Computed values

[HSE06] Ni adsorbed on free-standing single-layer 2H-MoSe2 (remark: such sites, shapes and spins missed their lab check): height of the Ni atom above the outermost atomic plane (q = 0) = 0.99 Å, atomic charge of Ni by Bader partitioning, total charge 0 = 0.16 e
[HSE06] Ni adatom on freestanding monolayer 1T-ZrS2 (remark: such sites, shapes and spins missed their lab check): height of the Ni atom above the outermost atomic plane (q = +1) = 0.61 Å, atomic charge of Ni by Bader partitioning, total charge +1 = 0.54 e, total magnetic moment (spin only) in charge state 0 = 0.0 μB, nearest-neighbor distance of the Ni atom (to S) in the 0 charge state = 2.17 Å, height of the Ni atom above the outermost atomic plane (q = 0) = 0.34 Å, atomic charge of Ni by Bader partitioning, total charge 0 = 0.19 e